{"formula": "MnTe2", "sg": "Cmcm", "case": "neutral Te interstitial, 24-atom cell", "xc": "vdW-DF2", "density of electronic states g(E) within roughly 0.4 eV on either side of the Fermi level [states/eV per atom]": 0.497, "DOS spin polarization near EF [%]": 1.78, "total spin magnetic moment of the cell [μ_B]": 2.26, "maximum spin magnetic moment on a single atom [μ_B]": 3.159}
{"formula": "Y5HfN6", "sg": "C2/m", "case": "neutral Y vacancy defect (site 3 of 3), 36-atom cell", "xc": "DFT-r2SCAN", "average outward movement of the atoms coordinating the defect site [Å]": 0.155, "maximum atomic displacement in the host lattice [Å]": 0.182}
{"formula": "FeZnO3", "sg": "R-3", "case": "Ga substituting for Zn, 1 in 8", "xc": "DFT-r2SCAN", "remark": "doubtful: two programs disagree under PBEsol", "DOS spin polarization near EF [%]": 49.52, "total spin magnetic moment of the cell [μ_B]": 33, "maximum spin magnetic moment on a single atom [μ_B]": 3.941}
{"formula": "(010)-oriented Ti5Sb surface", "sg": "Cmmm", "case": "19.5 Å film", "xc": "DFT-HSE06", "work function φ [eV]": 4.20}
{"formula": "Sr3Au6Zn3AlGa2", "sg": "F222", "xc": "DFT-r2SCAN", "computed electronic band gap [eV]": 0.00}
{"formula": "magnesium orthovanadate", "sg": "Cmce", "case": "Fe incorporated on the Mg sublattice (site 2 of 2), 1 in 6", "xc": "DFT-PBEsol", "unit-cell edge length a [Å]": 6.012, "lattice constant b [Å]": 11.44, "c-axis length [Å]": 8.297, "mean dopant–neighbour distance over the 6 closest atoms [Å]": 2.054, "volume change per atom [%]": -0.425}
{"formula": "Cs2ZnSnTeSe3", "sg": "Cm", "xc": "DFT-PBEsol", "formation energy [eV/atom]": -0.77}
{"formula": "NaAg3TiTe4", "sg": "P-43m", "case": "Hg incorporated on the Ag sublattice, 1 in 12", "xc": "DFT-r2SCAN", "substitution energy E_sub [eV]": 0.72}